crystal; case; method; remark; shortest bond length Ge-Ge [Å]; longest bond length Ge-Ge [Å]; bond length Ge-Si (to the adsorbate) [Å]
Ge(100)-p(2×2) (clean, buckled dimers); "surface Ge atom (bonded to 3 Ge, and to Si of the adsorbate; 0.4 Å below the adsorbate-free surface's top heavy atom) beside intact adsorbed Si2Cl6, at a coverage of 0.78/nm²"; r²SCAN+rVV10; at best metastable, as a reacted form is lower; 2.45; 2.51; 2.42